Calculated properties

Compound & Symmetry & Method & Density of states within about 0.2 eV of the Fermi level [states/eV per atom] \\
\hline
hexagonal HfSi2 & P6222, #180 & LDA & 0.341 \\